amorphous SiO2 with 4.1 OH/nm², band of the Si-O stretch of O bonded to Hf and Si (mixed with the motion of the slab's own bonds; one mode per cell) at the reacting site after the step O-H* + HfCl4 → O-HfCl3* + HCl, cell area 1.5 nm² | PBEsol (remark: such values missed their lab check in r2SCAN+rVV10; one small patch, and a learned potential made the glass; the product may have lower forms) | harmonic wavenumber: 1061 cm-1
wurtzite GaN (space group P6_3mc, #186), (Be_Ga + F_i) complex, charge 0, C1 symmetry, local vibrational mode: the 3rd highest of 5, in a phonon gap | RPBE at r2SCAN's lattice (remark: its lab check passed, but had no case like this) | harmonic wavenumber: 462 cm-1
hydroxylated α-Al2O3(0001) slab bearing 15.3 bridging OH per square nanometer of surface, band of the C-H stretch of CH bonded to two C and Ru (the higher in wavenumber of 2 such; one mode per cell) at the reacting site after the step Ru(chd)(CO)3 → Ru(chd)(CO)2* + CO (chd = 1,3-cyclohexadiene), cell area 1.4 nm² | r2SCAN+rVV10 (remark: such values missed their lab check in r2SCAN+rVV10; the product may have lower forms) | harmonic wavenumber: 3160 cm-1 | anharmonic wavenumber (Morse estimate): 3030 cm-1 | harmonic wavenumber with D in place of H: 2340 cm-1
otherwise bare Si(001)-2×1, band of the rock of SiH2 bonded to two Ge (one mode per cell) at the reacting site before the step SiH2* → SiH* + H* (bridging neighbouring atoms of two dimers in one row (Ge and Ge)), cell area 2.4 nm² | rev-vdW-DF2 | harmonic wavenumber: 377 cm-1
β-Si3N4(0001) with NH2 and NH coverages of 6.0 and 6.0 nm⁻², band of the antisymmetric Si-N stretch of N bonded to Hf and two Si (one mode per cell) at the reacting site after the step N-H* + HfBr4 → N-HfBr3* + HBr, cell area 1.5 nm² | r2SCAN+rVV10 (remark: such values missed their lab check in r2SCAN+rVV10; the product may have lower forms) | harmonic wavenumber: 1049 cm-1 | harmonic wavenumber with D in place of H: 1047 cm-1
ferroelectric orthorhombic HfO2, (Si_Hf + V_Hf) complex, charge -4, C1 symmetry, local vibrational mode: the 2nd highest of 3, mainly a stretch of O-Si | PBEsol at r2SCAN's lattice (remark: its lab check passed, but had no case like this) | harmonic wavenumber: 842 cm-1